Simulation summary

When a Zn atom (neighbours O at 1.97, 2.01, 2.06 and 2.08 Å; nearest metal Ga at 2.84 Å; 2.54 Å from the defect) at an O vacancy (charge +2; the missing O was bonded to 2 In and 2 Zn; nearest metals In at 2.4 Å, Zn at 2.4 Å, In at 2.4 Å, Zn at 2.5 Å and Zn at 3.2 Å) in amorphous InGaZnO4 (cooled at 270 K/ps) is calculated with r2SCAN ΔSCF (remark: not checked against measurements; a learned potential made the glass; without the cell's charged background, about 0.2 eV higher per unit of positive charge), the ΔEB(Zn 2p) with respect to the pristine-film Zn average is 0.77 eV. When the etch step (*NH)2(*O)SiF + H2O(g) → (*NH)(*O)SiF(OH) + *NH2 (H2O breaking the Si-N back bond; NH in place of two of the site's O neighbours) on hydroxylated α-cristobalite SiO₂(101) surface with a single-silanol density of 4.9 OH/nm² (surface unit cell of 1.63 nm²) is calculated with r2SCAN+rVV10, the ZPE correction to the activation energy from the adsorbed state is -0.09 eV, the zero-point energy correction to the transition-state energy, relative to the separated reactants is 0.02 eV, the zero-point vibrational energy correction to the adsorption energy before reaction is 0.11 eV and the change in zero-point energy from the separated reactants to the product is 0.12 eV.